Simulation summary

Sr4Pt3Ge (Pmm2) was studied in r2SCAN, where its resistivity times mean free path along worst axis equals 109 ×10⁻¹⁶ Ω m².

MnCo5 (Cmmm) was studied in r2SCAN, where its log moment slope with log volume equals 0.44 and its hydrostatic bulk modulus equals 187 GPa.